{"compound": "C6H8N2O2S", "space_group": "P-1, no. 2", "method": "HSE06", "calculated least direct gap [eV]": 3.70, "calculated band gap with spin-orbit coupling [eV]": 3.70}